Simulation summary

compound & symmetry & case & method & remark & result \\
\hline
D019 Ti3In & P63/mmc & Zr substituting for In, 16.7% Zr & r2SCAN meta-GGA & - & a-axis lattice constant 5.924 angstrom; unit-cell parameter c 4.781 angstrom; average distance from the impurity site to the 12 nearest atoms 2.956 angstrom; volume change per atom 1.022 % \\
YCuIn$_{5}$ & P4/mmm, #123 & neutral In antisite on the Cu site ($\mathrm{In_{Cu}}$), 28-atom supercell & HSEsol & - & mean density of states in a window of roughly ±0.4 eV centred on E$_{F}$ 0.320 states/eV per atom \\
VMoN$_{2}$ & P$\bar{6}$m2, #187 & (11$\bar{2}$0) surface, 4.2 Å thick film & PET-OMAD-S (machine-learned potential) & - & surface energy σ 2.91 J m-2 \\
ZrSSe & P2/m & neutral Zr vacancy (next to 2 S and 4 Se), 24-atom cell, from the pure elements & MS-PBEl & doubtful: it includes the strain energy of another functional's geometry & formation energy 6.60 eV \\